Within RPBE-D3//r2SCAN+rVV10, Hf(NMe2)4 adsorbed on bare monoclinic HfO2(-111) (non-dissociative adsorption, θ = 0.76 nm⁻²) (remark: not checked against measurements) is found to have an adsorption energy (negative if bound) of -3.05 eV.